DFT results

Crystal	System	Functional	Remark	Shortest bond from adsorbate O to surface Rh [Å]	Longest O-C bond length within the adsorbate [Å]	C-H bond length within the adsorbate [Å]	O-H bond length within the adsorbate [Å]
HCOOH adsorbed on (111)-oriented rhodium after prior adsorption of 1.9 C₅H₅ groups per nm²	slab cell with a surface area of 1.57 nm²	rev-vdW-DF2	an adsorbed state may be short-lived	2.22	1.31	1.10	1.04